Calculated properties

Q: What does EAM (force field) give for hexagonal AlCu [P$\bar{6}$m2, No. 187] (remark: without LO-TO splitting)?
A: The highest optical phonon frequency at Γ is 305 cm-1.

Task: estimate the HSE06@PBE result for trigonal HfSSe [P3m1, No. 156] (under +3% shear between [0001] and [1$\bar{1}$00]).
Answer: calculated E$_g$ 1.30 eV

Q: What does SevenNet-l3i5+D3(BJ) (machine-learned potential) give for chalcopyrite cadmium tin arsenide?
A: The lowest Γ-point phonon frequency excluding acoustic modes (imaginary reported as negative) is 38.62 cm-1.

Q: What does PBE give for tetragonal AgSi$_3$Sr [I4mm, No. 107]?
A: The mean atomic volume is 20.0 Å^3/atom.

Q: What does PBE give for monoclinic Ge$_2$SbScTe$_5$ [Cm, No. 8] (remark: doubtful: the gap is so narrow that the bands may be inverted)?
A: The CBM effective mass is 0.12 m_0.

Q: What does optB88-vdW give for trigonal C$_6$HfSi$_5$ [P3m1, No. 156]?
A: The CBM effective mass is 0.47 m_0.

Task: estimate the PBEsol result for monoclinic scandium disilicate [C2/m, No. 12] (at the lattice parameters of Er$_2$Si$_2$O$_7$).
Answer: incompressibility 100 GPa

Task: estimate the PET-OMat-S (machine-learned potential) result for monoclinic C$_5$GeSi$_4$ [Cm, No. 8].
Answer: θ$_D$ from elastic constants 842.7 K